Relaxed structures from a DFT study of Nb on Si's site in SiC (P63mc); 4H polytype, on the quasi-cubic site of Si

They can include metastable forms, forms that only their symmetry keeps from distorting, and reference structures, such as a clean host or a free molecule. Many lattices were held, and may come from another functional. Learned potentials proposed many of the starting structures, and made any amorphous part.

A supercell with the defect (80 C, 1 Nb and 79 Si atoms, net moment 1 μB), relaxed in HSE06:
160
Lattice="-6.1558 10.6622 0 7.6948 -2.6655 -10.0772 -12.3116 -5.3311 0" pbc="T T T"
Si -6.156 -5.318 -10.076
Si -3.103 -5.331 -10.076
Si -0.066 -5.331 -10.074
Si 1.509 -2.615 -10.07
Si 0.001 0.004 -10.075
Si -1.512 2.627 -10.074
Si 0.057 5.336 -10.076
C -6.156 -5.326 -8.184
C -3.084 -5.33 -8.184
C -7.693 -2.667 -8.185
C -4.617 -2.664 -8.186
C -1.54 -2.665 -8.187
C 1.537 -2.656 -8.183
C 4.623 -2.662 -8.189
C -9.228 -0.002 -8.187
C -6.154 -0.003 -8.185
C -3.077 0.001 -8.188
C 0.002 0.005 -8.185
C 3.077 -0.001 -8.189
C -10.771 2.665 -8.189
C -7.695 2.664 -8.19
C -4.617 2.663 -8.193
C -1.535 2.667 -8.187
C 1.541 2.666 -8.188
C -6.166 5.329 -8.188
C 0.007 5.332 -8.187
C -3.092 5.34 -8.111
Si -4.62 -6.221 -7.558
Si -6.154 -3.551 -7.553
Si -3.082 -3.553 -7.555
Si 0 -3.555 -7.56
Si -7.694 -0.891 -7.556
Si -4.616 -0.89 -7.555
Si -1.538 -0.886 -7.56
Si 1.537 -0.884 -7.552
Si 4.616 -0.887 -7.559
Si -9.233 1.775 -7.559
Si -6.156 1.775 -7.561
Si -3.077 1.78 -7.562
Si 0 1.78 -7.555
Si 3.077 1.775 -7.56
Si -7.7 4.441 -7.558
Si -1.542 4.449 -7.559
Si 1.543 4.441 -7.555
Si 0.002 7.108 -7.559
Si -4.623 4.439 -7.547
Si -3.075 7.116 -7.547
C -7.701 -6.22 -5.665
C -9.239 -3.556 -5.665
C -6.155 -3.551 -5.652
C -3.082 -3.553 -5.654
C -10.773 -0.889 -5.66
C -7.697 -0.89 -5.662
C -4.618 -0.891 -5.654
C -1.54 -0.888 -5.665
C 1.535 -0.886 -5.659
C -12.314 1.777 -5.662
C -9.236 1.776 -5.663
C -6.158 1.777 -5.668
C -3.08 1.783 -5.668
C -0.003 1.778 -5.661
C -10.776 4.44 -5.664
C -7.696 4.439 -5.667
C -4.63 4.437 -5.652
C -1.536 4.443 -5.66
C -6.152 7.105 -5.667
C -3.081 7.119 -5.651
Si -6.162 -5.335 -5.047
Si -7.703 -2.666 -5.045
Si -4.616 -2.664 -5.019
Si -1.531 -2.667 -5.049
Si -9.235 0 -5.038
Si -6.159 0.005 -5.047
Si -3.076 0.009 -5.049
Si -0.002 0.003 -5.038
Si 3.075 0 -5.039
Si -10.774 2.665 -5.04
Si -7.695 2.665 -5.043
Si -4.62 2.666 -5.038
Si -1.54 2.67 -5.041
Si 1.535 2.666 -5.04
Si -9.231 5.325 -5.049
Si -6.158 5.329 -5.038
Si -3.081 5.333 -5.047
Si 0 5.332 -5.039
Si -4.617 8 -5.036
Si -1.54 7.998 -5.037
C -10.779 -2.666 -3.151
C -7.709 -2.669 -3.16
C -6.159 0.011 -3.162
C -3.073 0.016 -3.166
C -7.691 2.666 -3.156
C -1.54 2.67 -3.152
C -12.322 5.321 -3.164
C -9.22 5.32 -3.168
C -3.078 5.33 -3.153
C -7.674 7.99 -3.168
C -9.234 -5.332 -3.148
C -4.611 -2.665 -3.087
C -12.311 0.002 -3.149
C -9.235 0.001 -3.147
C 0 0.001 -3.147
C -13.849 2.662 -3.149
C -10.771 2.665 -3.149
C -4.617 2.663 -3.15
C -6.154 5.331 -3.149
C -4.611 7.996 -3.148
Si -10.772 -4.441 -2.519
Si -7.694 -4.443 -2.524
Si -12.315 -1.774 -2.52
Si -9.245 -1.776 -2.519
Si -6.197 -1.753 -2.539
Si -3.022 -1.749 -2.542
Si -13.852 0.886 -2.52
Si -10.773 0.89 -2.518
Si -7.697 0.896 -2.52
Si -4.615 0.887 -2.524
Si -1.534 0.899 -2.519
Si -12.313 3.547 -2.52
Si -9.227 3.549 -2.522
Si -15.384 3.553 -2.519
Si -6.153 3.554 -2.522
Si -3.078 3.555 -2.521
Si -10.768 6.167 -2.545
Si -7.69 6.219 -2.524
Si -4.613 6.219 -2.521
Si -6.142 8.885 -2.519
C -6.349 -1.664 -0.673
C -10.75 6.035 -0.688
C -9.052 8.967 -0.689
C -10.768 -4.44 -0.623
C -12.32 -1.77 -0.623
C -9.28 -1.775 -0.623
C -13.854 0.88 -0.623
C -10.778 0.89 -0.623
C -7.715 0.916 -0.624
C -4.613 0.882 -0.625
C -1.519 0.917 -0.623
C -12.321 3.531 -0.626
C -9.219 3.531 -0.626
C -15.373 3.552 -0.623
C -6.152 3.552 -0.624
C -3.081 3.553 -0.624
C -13.845 6.222 -0.627
C -7.684 6.218 -0.625
C -4.609 6.218 -0.623
C -6.108 8.886 -0.624
Nb -10.815 8.013 -0.157
Si -12.314 0.001 -0.001
Si -9.245 0.003 -0.001
Si -3.045 0.023 -0.001
Si -16.904 2.662 0
Si -13.851 2.652 0
Si -10.771 2.662 -0.002
Si -4.616 2.664 -0.003
Si -18.459 5.332 -0.003
Si -15.389 5.327 -0.003
Si -12.32 5.297 -0.004
Si -6.148 5.328 -0.003
Si -3.078 5.325 -0.001
